{"formula": "a-InGaZnO4 (cooling rate 3 K/ps)", "case": "In atom (bonded to 6 O at 2.12 to 2.28 Å), quenched, defect-free, sample ID 2", "xc": "r2SCAN", "remark": "such values missed their lab check, which had only other elements; a learned potential made the glass; the sign means little, as η is near 1", "quadrupole coupling C_Q of ¹¹⁵In [MHz]": 137, "field-gradient asymmetry η": 0.98}